Calculated properties

Q: What does r2SCAN+rVV10 with HSE06 band edges give for phosphorene on Cu2WS4?
A: The electron barrier from the lower sheet into the upper is 0.0164 eV.